DFT results

VASP (PBE) and PyCCE predicts that the NV defect in diamond (charge state −1, back Si, 0.5% C-13, 2.5% Si-29) has an average number of nuclear-spin memories per center of 0.166, an effective transverse relaxation time T$_{2}$* of 4.38 µs and a spin-echo decoherence time T2 of 1.92 ms.
r2SCAN hyperfine tensors gives the negatively charged NV center with Ge at a side site in 3C-SiC containing 2.24% ¹³C and 2% ²⁹Si at a strain of (−2%, −2%, 0%) an average number of nuclear-spin memories per center of 0.534.